Simulation summary

According to DFT (PBEsol), Cd4MnSe4Te [I-4, No. 82] (remark: doubtful: the gap is so narrow that the bands may be inverted) has a mean electron mass of 0.03 m_e.